Simulation summary

When La4Fe3O12 in R-3 is calculated with r2SCAN+U, the E_f is -2.70 eV/atom.
We ran r2SCAN on the potassium silver bismuth selenide KAgBi2Se4 in R-3m and found that its magnetization M is 0.00 μB/atom.